Computed values

PET-OMat-S (machine-learned potential) run on (100) tetragonal barium yttrium bismuth sulfide Ba₂Y₂Bi₂S surface (space group #139), 12.9 Å thick layer finished: surface energy = 0.44 J/m²
r2SCAN+SOC run on (010) monoclinic Y₆C₂NTe₃ surface (space group #12), 16.9 Å thick layer (remark: doubtful: it includes the strain energy of another functional's geometry) finished: surface energy = 1.21 J/m²
HISS run on (101̄1) rhombohedral intermetallic Mn₃Ga₄ surface (space group #166), 7.1 Å thick layer (remark: doubtful: it includes the strain energy of another functional's geometry) finished: surface energy = 0.53 J/m²
AM05 run on LaLuO3 (space group P3m1), (11-20) surface, 5.6 Å film (remark: doubtful: it includes the strain energy of another functional's geometry) finished: surface energy = 1.29 J/m²
r2SCAN meta-GGA run on La4Y4Sc (space group I4/mmm), (100) surface, 10.6 Å film finished: surface energy = 1.02 J/m²
GGA-PBEsol run on (100) tetragonal intermetallic TaNb₅W₂ surface (space group #139), 9.1 Å thick layer finished: surface energy = 2.62 J/m²
GGA-PBEsol run on (100) tetragonal cadmium zinc telluride Cd₃Zn₂Te₅ surface (space group #119), 4.5 Å thick layer finished: surface energy = 0.25 J/m²
PBEsol+D3(BJ) run on SbP5 (space group P21/m), (001) surface, 10.8 Å film (remark: doubtful: it includes the strain energy of another functional's geometry) finished: surface energy = 0.81 J/m²
HSE06 hybrid DFT run on (112̄0) hexagonal strontium copper germanide SrCuGe surface (space group #187), 10.4 Å thick layer (remark: doubtful: it includes the strain energy of another functional's geometry) finished: surface energy = 0.92 J/m²
r2SCAN+D3(BJ)-ATM run on (001) monoclinic aluminum oxide Al₂O₃ surface (space group #14), 7.5 Å thick layer finished: surface energy = 1.57 J/m² [experiment: Al2O3 (phase not stated): mean surface energy = 0.905 J/m² (face)]
MACE-MPA-0 (machine-learned potential) run on (112̄0) hexagonal Nb₂CP surface (space group #194), 8.2 Å thick layer finished: surface energy = 2.11 J/m²
GGA-PBEsol run on Cu2Si (space group P-62m), (10-10) surface, 21.9 Å film finished: surface energy = 1.30 J/m²